DFT results

[r2SCAN+rVV10] isolated slab with 12 metal-atom layers built from bulk ferroelectric Pca21 ZrO2 in the (011) orientation, polar axis c, 1×2 cell, with 1 × (O²⁻ added on the positive face and O²⁻ taken off on the negative face) per 76 Å² cell (remark: not checked against measurements): cation layer 7–8 spacing change vs. bulk (layer 1 at the positive polar face) = -0.5 %, cation layer 8–9 spacing change vs. bulk (layer 1 at the positive polar face) = 0.8 %, cation layer 9–10 spacing change vs. bulk (layer 1 at the positive polar face) = -1.3 %, cation layer 10–11 spacing change vs. bulk (layer 1 at the positive polar face) = 5.0 %, cation layer 11–12 spacing change vs. bulk (layer 1 at the positive polar face) = -9.7 %
[optB88-vdW//rev-vdW-DF2] surface reaction SiH2OC(CH3)(CHC(CH3)(O))(ads) → acac(ads) + SiH2(ads) on CsCl-type RuSi(110) with Ru/Si termination, acac: acetylacetonate (remark: the same calculation in rev-vdW-DF2 missed its lab check): intrinsic activation energy of the surface step, from the adsorbed reactant = 1.04 eV
[DFT (r2SCAN)] (100) boundary between ferroelectric domains with polarizations 180° apart in tetragonal PbTiO3, held at its room-temperature lattice (remark: not checked against measurements): domain wall energy = 191.3 mJ/m², Peierls energy barrier for one-step translation of the whole domain wall = 98.1 mJ/m², ΔP across the domain wall = 185.2 μC/cm²
[r2SCAN+rVV10] rearranged model of amorphous SiO2 with OH termination in which fluorine replaces 4.1 OH groups per square nanometer, 1.45 nm² cell (remark: a rebuilt layer, which a real surface needn't reach; one patch of a glass that a learned potential made): number of back bonds broken in the simulation cell = 1
[DFT (r2SCAN)] zinc-blende SiGe, H interstitial defect next to a Sb dopant on a Si site, an ordered alloy, net spin 0 μB at charge +2 and 1 μB at charge +1, in a metastable form at charge +1 (remark: one charge is never the lowest (negative U); the pair isn't bound at some charges; such energies were too low in their lab check): vertical emission energy for radiative electron capture at charge state +2 = 0.42 eV, vertical defect-to-conduction-band transition energy, initial charge +1 = 0.54 eV, Eem^vert (h⁺ capture, initial q = +1) = 0.24 eV, optical ionization energy (vertical) for hole detrapping from charge +2 = 0.36 eV
[LAK with a full core hole on r2SCAN geometries] amorphous InGaZnO4 (a-InGaZnO4), O atom (neighbours Zn at 1.94 Å (which has 5 O), Ga at 1.95 Å (5 O), Ga at 2.02 Å (5 O), Zn at 2.08 Å (5 O)), defect-free, quenched sample 6, 1 eV broadening, energy scale calibrated to ZnO's measured peak (remark: not checked against measurements; a learned potential made the glass): O K-edge absorption cross section at the 1st of 2 peaks = 1.19 Mb, maximum cross-section σ_max of O K-edge absorption peak 2 of 2 = 0.86 Mb
[ωB97X-D3(BJ)] gaseous HfEt⁺, singlet, rearranged, cation of: ethylhafnium: zero-point energy EZP = 1.702 eV, harmonic frequency of the softest vibrational mode = 101 cm⁻¹, ω_max (harmonic) = 3184 cm⁻¹
[DFT (r2SCAN)] amorphous phase of In-Ga-Zn-O with 10:1:1 cation stoichiometry, O atom (bonded to 4 In; 3.53 Å from the defect) at an O vacancy holding two H (charge +2; as one H on metal and a hydroxyl; the missing O was bonded to 2 In, 1 Ga and 1 Zn; nearest metals In at 2.1 Å, Zn at 2.2 Å, In at 2.2 Å, Ga at 2.4 Å and Ga at 3.7 Å) (remark: such values missed their lab check; a learned potential made the glass): oxygen-17 quadrupolar coupling C_Q = 2.82 MHz, quadrupole asymmetry parameter η = 0.44
[transition-state theory on RPBE with r2SCAN+rVV10's prefactor] a single Cu adatom on Ta(110) with Zn in a quarter of its top layer (remark: not checked against measurements; the added element's arrangement is assumed): adatom hop rate per path along the easy diffusion direction at 25 °C = 340000 s⁻¹, adatom hop rate per path along the easy diffusion direction at 100 °C = 8.5e+06 s⁻¹, adatom hop rate per path along the easy diffusion direction at 250 °C = 3.3e+08 s⁻¹, adatom hop rate per path along the easy diffusion direction at 400 °C = 2.5e+09 s⁻¹
[rev-vdW-DF2] Co(acac)3 adsorbed on Co/Si-terminated CoSi(100), acac: acetylacetonate: nearest surface Co distance from adsorbate C = 2.06 Å, nearest surface Si distance from adsorbate O = 1.79 Å, nearest surface Co distance from adsorbate O = 2.03 Å, maximum C-C bond length within the adsorbate = 1.51 Å, maximum Co–O bond distance in the adsorbate = 1.94 Å, maximum C–O bond distance in the adsorbate = 1.44 Å
[scalar-relativistic PBE0] isolated neutral Na–Pd atom pair, lowest electronic state found, classical scattering by the repulsive part of the potential, by centre-of-mass energy (remark: not checked against measurements): MTCS at 100 eV = 3.41 Å², MTCS at 300 eV = 2.01 Å², MTCS at 1000 eV = 0.999 Å², MTCS at 3000 eV = 0.473 Å²
[hybrid DFT (HSE06)] O vacancy near the SiO2/GaN interface, polar faces of GaN, 2.7 Å into the amorphous SiO2 from interface 2, the N face, (000-1), of GaN against SiO2, at a site bonded to 2 Si (remark: one site in one model; not converged with the cell's size; this method missed its lab check): effective correlation energy U for defect charge q = +1 = -1.47 eV